Calculated properties

HSE06-D3(BJ) predicts that the band of the N-H stretch of hydrogen-bonded NH bonded to Al and Hf (one mode per cell) at the reacting site after the step N-H* + HfCl4 → N-HfCl3* + HCl on AlN(10-10) surface with each top-layer Al capped by one NH2 and each top-layer N by one H (0.9 nm² per periodic cell) (remark: the product may have lower forms) has a mean length of the stretching bonds of 1.030 Å.
r2SCAN+rVV10 gives the band of the bend of GaH bonded to three N (mixed with the wag of H bonded to two Ga; 2 modes per cell) at the reacting site after the step H2(g) → H* + H* (at an adatom and the nearest rest atom (bare Ga and bare Ga)) on clean GaN(0001)-2×2 with Ga adatoms (1.0 nm² cell) (remark: not checked against measurements; the product may have lower forms; less sure, as it couples to atoms that were held) an infrared intensity (per cell, field normal to the surface) of 0.0 km/mol.
transition-state theory on r2SCAN+rVV10 predicts that the reaction O-MoCl4* + H2O + H2O → O-MoCl3(OH)* + HCl + H2O (co-reactant's ligand exchange; following O-H* + MoCl5 → O-MoCl4* + HCl; the grafted Mo is bonded to one O of the surface) on hydroxylated α-cristobalite SiO2(101) with 4.9 single silanols per nm² (in-plane supercell area 1.63 nm²) (remark: this method missed its lab check on barriers; the products lie above the transition state; the saddle may be that of another motion) has a log10 of the rate constant of crossing the barrier in s⁻¹ (from an intermediate, 100 °C) of 2.8, a log10 of the rate constant of crossing the barrier in s⁻¹ (from an intermediate, 200 °C) of 5.3, a log10 of the rate constant of crossing the barrier in s⁻¹ (from an intermediate, 300 °C) of 6.9 and a log10 of the rate constant of crossing the barrier in s⁻¹ (from an intermediate, 400 °C) of 8.1.
r2SCAN ΔSCF gives an In atom (with a share of the trapped electrons; neighbours O at 2.06, 2.42 and 2.43 Å; nearest metal Zn at 3.14 Å; 2.84 Å from the defect) at interstitial H (charge -1; as a hydroxyl; nearest metals In at 2.6 Å, In at 2.7 Å, Ga at 2.8 Å, In at 2.8 Å and In at 3.0 Å) in amorphous InGaZnO4 (cooled at 270 K/ps) (remark: not checked against measurements; a learned potential made the glass; metals trap two of the electrons, and in HSE06 such forms are almost never as stable as charge +1; includes a lasting rearrangement of the glass; without the cell's charged background, about 0.2 eV higher per unit of positive charge) a core-level In 3d binding-energy shift (relative to its element's mean in the defect-free film) of -0.47 eV.